DFT results

[HSE06] (10-10) Y3Sb2S surface [P-3m1], film thickness 7.2 Å (remark: doubtful: it includes the strain energy of another functional's geometry): surface energy = 1.32 J/m2